Computed values

## amorphous Ga-Zn-O with Ga:Zn = 1:1, O atom (bonded to 1 Ga and 3 Zn; to 2 Ga and 2 Zn without the defect; 4.00 Å from the defect) at an O vacancy with one H 3.9 Å away (charge -1; as H on metal; the missing O was bonded to 3 Ga; the metals nearest to the vacant site are Ga at 1.3 Å, Ga at 1.5 Å, Zn at 1.8 Å, Zn at 3.2 Å and Zn at 3.3 Å)
HSE06 on r2SCAN geometries results
remark: such values missed their lab check; a learned potential made the glass; metals trap two of the electrons; the sign means little, as η is near 1
nuclear quadrupole coupling constant C_Q of ¹⁷O: -2.64 MHz

## one Ga atom on free-standing monolayer 1T-PtSe2 with two Se vacancies, one in each face and as close as they can be
HSE06+rVV10 on r2SCAN+rVV10 geometries results
remark: not checked against measurements; leaving the opening costs more
out-of-plane migration barrier through the layer from the landing site: 1.02 eV

## AlEt3 adsorbed on fluorinated bixbyite In2O3(111), with 3.4 bridging F per nm², coverage 0.56 per nm², intact
r2SCAN+rVV10 results
remark: at best metastable, as a reacted form is lower in r2SCAN+rVV10
surface preparation energy (distortion to the adsorption geometry): 0.60 eV
ΔE_def of the adsorbate: 1.54 eV
ΔE_int of the deformed adsorbate and slab: -4.43 eV
non-local van der Waals contribution to the adsorption energy: -0.63 eV

## clean copper (111) surface, reaction AlHMe2 → AlMe2* + H* (dissociative adsorption), 0.88 nm² supercell
rev-vdW-DF2//r2SCAN+rVV10 results
remark: not checked against measurements
binding energy before reaction (negative if bound): -1.38 eV
reaction energy relative to the separated reactants: -1.49 eV

## surface reaction SiI3N(CH3)2* → N(CH3)2* + SiI3* on the Si termination of HfSi(210) indexed with b < c < a
RPBE//rev-vdW-DF2 results
remark: an adsorbate has partly split; it probably has a faster way to split; only an estimate, as no saddle converged
ETS − EIS, with the adsorbed reactant as initial state: 0.52 eV

## α-Al2O3 (R-3c), Ca on Al's site next to N on O's site, charge +1, spin 1/2, about C1 symmetry, nucleus: Al with 4 O at 1.75 to 2.13 Å and 1 N at 1.88 Å, 1.88 Å from the atom with the most spin
PBEsol on HSE06 geometries results
remark: this charge is never the stable one; the isotropic part lacks core polarization
isotropic hyperfine parameter a for ²⁷Al: -0.07 MHz
²⁷Al dipolar hyperfine coupling b (A∥ = a_iso + 2b): 2.16 MHz

## Re6 cluster on Co(0001), most stable configuration found, no reaction with the surface
r2SCAN+rVV10 results
remark: this method missed its lab check; a larger cell may hold a lower, longer shape
Eb = [n E_adatom/slab − E_cluster/slab − (n − 1) E_slab]/n: 1.80 eV
E/atom above the bulk metal: 1.85 eV
mean adsorption energy per atom relative to free atoms (positive = exothermic): 6.11 eV
dissociation energy into adsorbed 4-atom and 2-atom clusters: 2.70 eV
dissociation energy into adsorbed 3-atom and 3-atom clusters: 3.06 eV

## CuCl(110), ligand transfer Cl* + Si(CH3)3(NMe2) → NMe2* + SiCl(CH3)3, which hands NMe2 to a top Cu atom (originally bonded to 3 Cl), 1.60 nm² supercell
rev-vdW-DF2//r2SCAN+rVV10 results
remark: r2SCAN+rVV10 missed its lab check on barriers; other bonds change too; the product has a lower form; the whole slab distorted, so it may not be the real surface
effective barrier including desorption, defined as the largest rise from any state to a later state: 1.92 eV

## protolytic ligand substitution of InCl3(g) with CH3C(O)OH(g) that produces In(CH3C(O)O)Cl2(g) and releases HCl(g)
PBE0-D3(BJ)//ωB97X-D3(BJ) results
remark: the same calculation in ωB97M-V missed its lab check on activation energies; the saddle lies below the separated products
Δ‡H at 298 K (singlet PES, referenced to separated reactants): -8.3 kJ/mol

## N_O point defect close to the interface of amorphous Al2O3 on amorphous InGa3Zn2O8, 5.2 Å from interface 1 in a-Al2O3, coordinated by 4 Al
HSE06 hybrid DFT results
remark: one site in one model; a metastable level; includes a wider rearrangement of the stack; not converged with the cell's size; this method missed its lab check
defect level (+4/+3) above EV of a-Al2O3: 0.71 eV
thermodynamic transition level (+4/+3), energy below the conduction band minimum of amorphous Al2O3: 4.73 eV
defect level (+2/+1) above EV of a-InGa3Zn2O8: 1.67 eV
thermodynamic transition level (+2/+1), energy below the conduction band minimum of amorphous InGa3Zn2O8: 1.19 eV
defect level (+2/+1) above EV of a-Al2O3: 1.31 eV
thermodynamic transition level (+2/+1), energy below the conduction band minimum of amorphous Al2O3: 4.12 eV

## ZnO, nitrogen-on-oxygen substitution neighboring a zinc-site vacancy, N↑ − N↓ equivalent to 1 μB at q = 0 and 2 μB at q = -1, higher-lying local minimum at q = 0
HISS results
remark: one charge is never the lowest (negative U); may be a broken-symmetry spin state; such barriers missed their lab check, and real ones can be far lower
activation barrier for capture of an electron at charge 0, Marcus model: 0.36 eV
ΔEb for h⁺ capture (Marcus), initial charge state -1: 0.02 eV

## the gas-phase addition Mo((CH3)3CN)2Cl2 + N2H4 → Mo((CH3)3CNH)((CH3)3CN)(NH2NH)Cl2
transition-state theory with Eckart tunneling on PW6B95-D3(BJ)//ωB97X-D3(BJ) (ωB97X-V for some structures) results
remark: not checked against measurements; may be far slower at low pressure
log10 rate constant (cm3 molecule-1 s-1, 100 °C, high-P limit): -23.4
log10 rate constant (cm3 molecule-1 s-1, 200 °C, high-P limit): -21.9
log10 rate constant (cm3 molecule-1 s-1, 300 °C, high-P limit): -20.8
log10 rate constant (cm3 molecule-1 s-1, 400 °C, high-P limit): -20.0

## monoclinic Ga2O3, tin-on-gallium substitution neighboring a gallium-site vacancy, charge -1, spin 1/2, on the Ga site with 4 O at a mean 1.84 Å and the Ga site with 4 O at a mean 1.84 Å, about Cs symmetry, nucleus: Ga with 4 O at 1.83 to 1.86 Å, 4.28 Å from the atom with the most spin
r2SCAN on HSE06 geometries results
remark: this charge is never the stable one
⁶⁹Ga nuclear quadrupole coupling eQV_zz/h: 15.1 MHz
net unpaired spin inside the atomic Voronoi polyhedron: 0.000 electrons

## TiC (Fm-3m, no. 225), Ga impurity, chemical-potential range limited by precipitation of the pure elements or by vacancies forming spontaneously, without other compounds as competing phases
RPBE on r2SCAN geometries results
remark: not checked against measurements
activation energy for interstitial diffusion at equilibrium under Ti-rich conditions, referenced to the most stable site: 5.89 eV
activation energy for interstitial diffusion at equilibrium under C-rich conditions, referenced to the most stable site: 5.39 eV

## Ge, substitutional silicon neighboring lithium at an interstitial site, at the measured lattice, charge +1, atom: Li with 9 Ge at 2.53 to 2.85 Å and 1 Si at 2.86 Å, part of the defect
HSE06 ΔSCF on r2SCAN geometries results
remark: such values missed their lab check, which had only other elements; one k-point can split like atoms by about 0.3 eV
Li 1s BE shift referenced to the Li_i defect with charge +1: -0.01 eV

## Nb3Al (Pm-3n, no. 223), isolated [100] wire in vacuum, 1.02 nm in diameter,, modeled as a periodic Al6Nb18 cell of 24 atoms
PBEsol on rescaled r2SCAN geometries results
density of states at the Fermi level: 1.12 states/(eV atom)